[r2SCAN+rVV10] CsPt2Se3 (#166): magnetic moment = 0.00 μB per atom
[r2SCAN] La3CuO (Cmcm), (130) surface: work function = 2.63 eV
[r2SCAN+rVV10] NaInW2O8 (P2/c): shear modulus = 48 GPa, Young's modulus = 125 GPa
[r2SCAN] spinel Cu2GeO4 (I41/amd): mass that the first step gives off as O2 = 12.1 %
[r2SCAN] Mg2ZnO3 (010) (#36): surface energy = 1.36 J/m²
[r2SCAN] La6Ir3Ag (#11), neutral Ir vacancy: change of the net moment by a vacancy = 0.00 μB
[HSE06] Gd2GeO5 (#14): computed least direct gap = 5.63 eV, computed band gap with spin-orbit coupling = 5.62 eV
[BEEF-vdW, on RPBE's structures] AlB2-type VB2 (P6/mmm), (10-11) surface: adsorption energy of H by BEEF-vdW = -0.31 eV
[r2SCAN] Sc4ZrN5 (I4/m): volume = 11.5 Å³ per atom
[r2SCAN] Dy3Fe2Si3 (041) (#63): surface energy = 1.30 J/m²
[HSE06] α-GeTe: computed least direct gap = 1.09 eV, computed band gap with spin-orbit coupling = 0.61 eV; vs experiment: optical gap 0.5 eV
[r2SCAN] Sc4Co3Ru (211) (#229): surface energy = 2.10 J/m²
[r2SCAN] Th5GeS4 (011) (#71): surface energy = 1.09 J/m²
[PBEsol] CaLa8Sc7O24 (#2): formation energy = -3.49 eV per atom
[r2SCAN] MgPt2Ga2 (#59): density = 11.00 g/cm³, energy above competing phases = 24 meV/atom, cohesive energy = 4.48 eV/atom, states at Fermi level = 0.32 per eV per atom
[r2SCAN] Ti2Rh5Sn (#55): mean energy of a set of vacancies = 2.02 eV
[DD-r2SCANH with spin-orbit coupling] rhombohedral KNbO3 (#160): excess of the least direct gap over the band gap by DD-r2SCANH = 0.91 eV
[r2SCAN, against HSE06's band edges] Hf2ON2 (#1), Na interstitial: defect's donor level, below the conduction-band bottom = 0.28 eV, defect's acceptor level, above the valence-band top = 2.80 eV, defect's deepest level, from the nearer band edge = 0.28 eV
[the study of a defect (r2SCAN, against HSE06's band edges)] YWN3 (#15), Ca atom occupying an Y lattice site: defect's formation energy in mid-gap, under the growth that favours it = 1.26 eV
[r2SCAN+rVV10] Y6In3O2 (#139): shear modulus = 34 GPa, Young's modulus = 88 GPa
[r2SCAN+DMFT at 600 K with a fixed double counting, paramagnetic] Sc5ZrCo4 (#123), double counting: fixed, kelvin: 600: paramagnet's gap by DMFT = 0.0 eV
[r2SCAN+rVV10] SrBe3O4 (#190): shear modulus = 85 GPa, Young's modulus = 215 GPa
[r2SCAN+rVV10] ordered InSe0.5S2.5 (#1): magnetic moment = 0.00 μB per atom
[r2SCAN+U] CsK2CrO4 (#121): formation energy = -1.97 eV per atom
[r2SCAN+D4] Al8C32AsN15H32Br24 (#1): formation energy = -0.38 eV per atom
[r2SCAN] FeCo2B (010) (#62): surface energy = 2.80 J/m²
[HSE06+D3] TlSb15Br48 (#8): magnetic moment = 0.00 μB per atom
[r2SCAN] Ba2Mg7 (#166): magnetic moment = 0.00 μB per atom
[HSE06] CsMg4P3 (R-3m): computed least direct gap = 2.09 eV, computed band gap with spin-orbit coupling = 1.80 eV
[a hydrogen-like model (on r2SCAN's band mass)] ordered Sc0.25Ga0.75N (#8), Li interstitial (remark: a hydrogen-like estimate): defect's donor level, below the conduction-band bottom = 0.03 eV, defect's deepest level, from the nearer band edge = 0.03 eV
[r2SCAN+rVV10] stannite Cu2CdGeSe4 (I-42m): elongation of the equilibrium shape = 1, flatness of the equilibrium shape = 1.35, mean surface energy of the equilibrium shape = 0.57 J/m², formation energy of a 5 nm particle = -0.297 eV per atom, sphericity of the equilibrium shape = 0.94, share of the equilibrium shape on {001} = 19.5 %
[r2SCAN] Na8Li16In48N (#69), no spin: density = 5.56 g/cm³, cohesive energy = 2.35 eV/atom, states at Fermi level = 0.253 per eV per atom